K2SiP2 (Ibam)
functional: optB88-vdW
calculated widest gap near the Fermi level: 1.211 eV
calculated gap between filled and empty levels: 1.211 eV

D022 niobium trialuminide
functional: PBEsol+DMFT
largest lasting moment of a d shell in the paramagnet: 0.075 μB
largest instantaneous moment of a d shell: 1.699 μB
mass enhancement of the quasiparticles: 1.085